amorphous InGaZnO4, In atom (bonded to 5 O at 2.07 to 2.37 Å), defect-free quenched configuration #3
functional: LAK on r2SCAN geometries
remark: such values missed their lab check, which had only other elements; a learned potential made the glass
indium-115 quadrupolar coupling C_Q: 156 MHz

dimerized Si(100)-(2×1) slab with one Si–NH2 and one Si–H bond per dimer (all Si–NH2 on the same side of the row), band of the scissor of NH2 bonded to Si (4 modes per cell) at the reacting site before the step N-H* + MoO2Cl2 → N-MoO2Cl* + HCl, 1.2 nm² surface cell
functional: DFT (PBEsol)
remark: not checked against measurements
infrared intensity per cell for polarization perpendicular to the surface: 41 km/mol

α-cristobalite SiO2(101) with single silanols (one OH per surface Si) at 4.9 per nm², reaction O-SiMe3* + MgCp2 → O-Mg(C5H5)* + Si(C5H5)Me3 (inhibitor's displacement; following O-H* + SiMe3(NMe2) → O-SiMe3* + HNMe2; the grafted Si is bonded to one O of the surface), 1.63 nm² supercell
functional: r2SCAN+rVV10
new Mg-O bond length in the product: 1.86 Å

clean (0001) surface of ruthenium, MoCl5 adsorbed on a full inhibitor layer of pyridine (bound by pyridine → pyridine*; 2.5 per nm²), less one molecule per cell,, surface cell area 1.57 nm²
functional: rev-vdW-DF2//r2SCAN+rVV10
remark: not checked against measurements
molecular ΔE_ads (negative for binding): -5.21 eV

HfO2, recoiling O atom, monoclinic baddeleyite structure, axes a < b < c, β = 99°, bonded to 3 Hf, 192-atom cell at 0 K, kicked about 3° off the line of one of its bonds, towards that neighbour, 3° from pointing at a bonded neighbour, 68° from the c axis, on a line that passes 0.1 Å from the Hf atom 2.0 Å ahead, one trajectory after a recoil of 35.7 eV
functional: r2SCAN molecular dynamics
remark: the pseudopotentials are a few % off in the closest collision
PKA kinetic energy at t = 27.55 fs: 4.23 eV
PKA kinetic energy at t = 42.14 fs: 1.45 eV
PKA kinetic energy at t = 62.55 fs: 0.26 eV
PKA kinetic energy at t = 94.24 fs: 1.36 eV
PKA kinetic energy at t = 139.67 fs: 0.21 eV
PKA kinetic energy at t = 210.29 fs: 0.01 eV

TiN [Fm-3m], randomly placed Si atoms on Ti sites, Ti-site fraction 24%, overall site fraction 12.0/100
functional: DFT (PBEsol)
minimum Si–Si nearest-neighbor distance: 2.79 Å
minimum Si–Ti nearest-neighbor distance: 2.80 Å
minimum Si–N nearest-neighbor distance: 1.80 Å
minimum Ti–Ti nearest-neighbor distance: 2.71 Å
minimum Ti–N nearest-neighbor distance: 1.98 Å
minimum N–N nearest-neighbor distance: 2.52 Å

clean (110) surface of molybdenum, reaction Mo(CO)6 → Mo(CO)5* + CO* at a full inhibitor layer of hexafluoroacetylacetone (enol) (bound by Hhfac → C5HO2F6* + ½ H2; 2.6 per nm²), less one molecule per cell,, 1.54 nm² supercell, gas pressure 10 Pa
functional: transition-state theory on rev-vdW-DF2//r2SCAN+rVV10
remark: not checked against measurements; from a constrained structure, not a true saddle; the top may be a constrained point on the way into the layer; with estimated vibrations
Arrhenius parameter Ea for the rate constant from the adsorbed state at 250 °C: 0.56 eV
common logarithm of the forward reaction rate coefficient (per second, from the adsorbed state) at 250 °C: 8.0
log10 of the rate constant of the reverse reaction in s⁻¹ at 250 °C: -13.4
decadic logarithm of the reaction probability per incident molecule at 250 °C: -3.5

amorphous In2O3, In atom (bonded to 5 O; 2.99 Å from the defect) at interstitial H (charge -1; as a hydroxyl; nearest metals In at 2.3 Å, In at 2.6 Å, In at 2.7 Å, In at 2.8 Å and In at 3.0 Å)
functional: r2SCAN meta-GGA
remark: not checked against measurements; a learned potential made the glass; it may ionize in a larger cell; metals trap two of the electrons, and in HSE06 such forms are almost never as stable as charge +1; includes a lasting rearrangement of the glass; without the cell's charged background, about 0.2 eV higher per unit of positive charge; with the core hole its sign may differ
initial-state In 1s core-level binding energy shift relative to the In average in the defect-free film: -0.48 eV
initial-state indium 1s core-electron binding energy minus that of the same atom without the defect: -0.55 eV